Calculated properties

With r²SCAN, we obtain for Pd2InGa [Fm-3m] a mass density of 10.24 g/cm^3, an average distance from each atom to its closest neighbor of 2.756 angstrom, a lattice parameter a of 6.364 angstrom and an average of the 8 shortest interatomic distances from the Ga site of 2.756 angstrom. Calculations on LaFeAl4Ge2 [R-3m] with r²SCAN yield an average DOS within approximately ±0.2 eV of the Fermi level of 0.563 states/eV per atom.